Computed values

## tetragonal Fe$_7$PtNi$_6$ (space group P4/mmm), cobalt substitutional on nickel (Co$_{\mathrm{Ni}}$) (site 2 of 3), Co doping level: 16.7%
LDA results
D(E) averaged from about 0.4 eV below to about 0.4 eV above E$_F$: 1.159 states/eV per atom
spin polarization around the Fermi energy: 0.99 %
total magnetization of the cell: 19.9 μ_B
largest on-site spin moment: 2.405 μ_B

## Nb14WZn (space group P4/mmm), neutral H interstitial, 32-atom cell
r²SCAN+SOC results
D(E) averaged from about 0.4 eV below to about 0.4 eV above E$_F$: 0.973 states/eV per atom

## tetragonal CrRh$_4$CuGa$_2$ (space group P4/mmm), lead substitutional on gallium (Pb$_{\mathrm{Ga}}$) (site 2 of 2), sublattice concentration 1/8
PBEsol results
D(E) averaged from about 0.4 eV below to about 0.4 eV above E$_F$: 0.647 states/eV per atom
spin polarization around the Fermi energy: -2.65 %
total magnetization of the cell: 0.378 μ_B
largest on-site spin moment: 2.578 μ_B

## monoclinic Pd$_4$Cu$_3$InSn (space group Cm)
mBEEF results
D(E) averaged from about 0.4 eV below to about 0.4 eV above E$_F$: 0.328 states/eV per atom

## In6BiSb2Se3 (space group C2/m)
HSE06 results
D(E) averaged from about 0.4 eV below to about 0.4 eV above E$_F$: 0.278 states/eV per atom
Γ-point frequency of the computational cell's topmost phonon branch: 163.8 cm^-1

## Hf4ZnGaN2 (space group P-6m2), Cd substituting for Zn, 1 in 4
PBEsol results
D(E) averaged from about 0.4 eV below to about 0.4 eV above E$_F$: 0.323 states/eV per atom

## hexagonal MoNi$_7$ (space group P$\bar{6}$m2), neutral nickel vacancy (V$_{\mathrm{Ni}}$) (site 1 of 3), 24-atom supercell
r²SCAN+SOC results
D(E) averaged from about 0.4 eV below to about 0.4 eV above E$_F$: 1.324 states/eV per atom

## tetragonal Nb$_3$Si$_2$ (space group P4/mbm)
rev-vdW-DF2 results
D(E) averaged from about 0.4 eV below to about 0.4 eV above E$_F$: 0.600 states/eV per atom

## IrAl3 (space group P63/mmc), Bi substituting for Ir, 25% Bi
rev-vdW-DF2 results
D(E) averaged from about 0.4 eV below to about 0.4 eV above E$_F$: 0.261 states/eV per atom

## TiTaW (space group P3m1), Hf substituting for Ta, 1 in 9
HSE06 results
D(E) averaged from about 0.4 eV below to about 0.4 eV above E$_F$: 0.775 states/eV per atom

## monoclinic LaNiAl (space group P2$_1$/c), zinc substitutional on aluminum (Zn$_{\mathrm{Al}}$), sublattice concentration 1/8
optPBE-vdW results
D(E) averaged from about 0.4 eV below to about 0.4 eV above E$_F$: 0.734 states/eV per atom

## tetragonal BaPdN (space group P4$_2$/mmc)
vdW-DF-cx results
D(E) averaged from about 0.4 eV below to about 0.4 eV above E$_F$: 0.434 states/eV per atom

## MgCu4Zn3 (space group P4/mmm), neutral Zn vacancy (site 3 of 3), 32-atom cell
vdW-DF-cx results
D(E) averaged from about 0.4 eV below to about 0.4 eV above E$_F$: 0.262 states/eV per atom

## tetragonal Cu$_2$SiSe$_4$ (space group I$\bar{4}$2m), bromine substitutional on selenium (Br$_{\mathrm{Se}}$), sublattice concentration 1/20
EV93 results
D(E) averaged from about 0.4 eV below to about 0.4 eV above E$_F$: 0.703 states/eV per atom

## Zr2FeRuCo8 (space group P-4m2)
SOGGA11 results
D(E) averaged from about 0.4 eV below to about 0.4 eV above E$_F$: 1.411 states/eV per atom
spin polarization around the Fermi energy: -49.52 %
largest on-site spin moment: 2.797 μ_B

## ZrMo2B4 (space group C2/m)
rev-vdW-DF2 results
D(E) averaged from about 0.4 eV below to about 0.4 eV above E$_F$: 0.370 states/eV per atom

## trigonal Ba$_3$ZrCr$_2$O$_9$ (space group P$\bar{3}$m1)
PBEsol results
D(E) averaged from about 0.4 eV below to about 0.4 eV above E$_F$: 0.350 states/eV per atom
spin polarization around the Fermi energy: 97.43 %
largest on-site spin moment: 1.700 μ_B

## orthorhombic CsRbF$_4$ (space group Cmmm)
HSE06 results
D(E) averaged from about 0.4 eV below to about 0.4 eV above E$_F$: 0.602 states/eV per atom
alloy formation enthalpy from the I4/mmm parent compounds CsF$_2$ and RbF$_2$: 6.840 meV atom⁻¹

## monoclinic YScPt$_2$ (space group P2$_1$/m), cobalt substitutional on platinum (Co$_{\mathrm{Pt}}$) (10-fold site), sublattice concentration 1/16
HSE06 results
D(E) averaged from about 0.4 eV below to about 0.4 eV above E$_F$: 0.449 states/eV per atom

## Zr2Pd3Te10 (space group P-1), neutral Zr vacancy, 30-atom cell
HSE06 results
D(E) averaged from about 0.4 eV below to about 0.4 eV above E$_F$: 0.339 states/eV per atom

## TiMoReS6, neutral S vacancy (next to 2 Mo and 1 Ti) in a sheet, 27-atom cell
r²SCAN+SOC results
D(E) averaged from about 0.4 eV below to about 0.4 eV above E$_F$: 0.229 states/eV per atom

## tetragonal Hf$_4$PdGa (space group P4/mcc), indium substitutional on palladium (In$_{\mathrm{Pd}}$), sublattice concentration 1/4
r2SCAN results
D(E) averaged from about 0.4 eV below to about 0.4 eV above E$_F$: 0.951 states/eV per atom

## NiCu2Sn4 (space group C2/m)
r2SCAN results
D(E) averaged from about 0.4 eV below to about 0.4 eV above E$_F$: 0.369 states/eV per atom

## damiaoite (PtIn$_2$), iron substitutional on indium (Fe$_{\mathrm{In}}$), sublattice concentration 1/16
r2SCAN results
D(E) averaged from about 0.4 eV below to about 0.4 eV above E$_F$: 0.436 states/eV per atom
spin polarization around the Fermi energy: -14.31 %
largest on-site spin moment: 3.440 μ_B